{"formula": "trigonal CsTiO6Br", "sg": "No. 149", "xc": "PBEsol", "remark": "doubtful", "mean high-frequency relative permittivity": 4.183, "mean long-wavelength refractive index": 2.045}
{"formula": "rhombohedral Ge2Si3C2", "sg": "No. 160", "case": "at 2 GPa", "xc": "MACE-MPA-0 (machine-learned potential)", "remark": "without LO-TO splitting", "top zone-centre optical mode [cm^-1]": 692}
{"formula": "tetragonal CaZrCu2", "sg": "No. 123", "xc": "r2SCAN", "E_f [eV per atom]": -0.07}
{"formula": "tetragonal Ti2FeIr2PdAl2", "sg": "No. 115", "case": "+2% equibiaxial strain in (001), other strain components zero", "xc": "SevenNet-l3i5 (machine-learned potential)", "E_strain [meV atom⁻¹]": 13.08, "average in-plane stress (σxx + σyy)/2 (tensile > 0) [GPa]": 6.998}
{"formula": "monoclinic InSnBr3", "sg": "No. 12", "xc": "HSE06", "density ρ [g/cc]": 4.104, "nearest-neighbor distance averaged over all atoms [Å]": 2.924, "b-axis length [Å]": 4.403, "c [Å]": 12.91, "conventional unit-cell parameter β [deg]": 111.6, "nearest-neighbor distance averaged over Br atoms [Å]": 2.911}
{"formula": "triclinic In2IClBr4", "sg": "No. 1", "xc": "r²SCAN+D3(BJ)", "average volume per atom [Å^3/atom]": 32.4}
{"formula": "Sr6InGa2Si3", "sg": "C2", "xc": "PBEsol", "E_f [eV per atom]": -0.47}
{"formula": "cubic BaRaCaSeO6", "sg": "No. 216", "xc": "PBEsol", "E_f [eV per atom]": -2.27}
{"formula": "ZrCoNiSi2", "sg": "I-4m2", "xc": "HISS", "calculated band gap [eV]": 0.00}
{"formula": "hexagonal TeAsBr", "sg": "No. 186", "xc": "r²SCAN+D3(BJ)", "electron band mass [m0]": 0.25}
{"formula": "tetragonal BaCdW2O8", "sg": "No. 119", "xc": "HSE06", "average volume per atom [Å^3/atom]": 17.0}
{"formula": "Au6TaNbS8", "sg": "P-4m2", "xc": "BLYP", "electron band mass [m0]": 0.23}